At the r²SCAN+rVV10//rev-vdW-DF2 level, the surface step H2O* + Cl* → HCl* + OH* on the (111) face of iridium (remark: the same calculation in rev-vdW-DF2 missed its lab check) shows an activation barrier from the separately adsorbed reactants of 1.64 eV.

According to rev-vdW-DF2, c-[C(CHCH)CHCHCHCHCH]* + O* → c-[C(CCH)CHCHCHCHCH]* + OH* on Mo(110) (remark: this method missed its lab check) has an activation barrier from the separately adsorbed reactants of 1.89 eV.

At the RPBE//rev-vdW-DF2 level, the reaction cymene* + O* → cyclo[C(C(CH3)2)CHCHC(CH3)CHCH]* + OH* on Ru(0001) (cymene: p-cymene) shows an activation barrier from the separately adsorbed reactants of 1.22 eV.

According to r²SCAN+rVV10//rev-vdW-DF2, the surface step CHCHCO* + O* → CCHCO* + OH* on the (111) face of rhodium (remark: the same calculation in rev-vdW-DF2 missed its lab check; the slab's lower magnetic state isn't used) has an activation barrier from the separately adsorbed reactants of 1.42 eV.